Simulation summary

Formula  Method  Formation energy per atom [eV/atom]
3R-Lu2CCl2  HSE06+D3  -1.79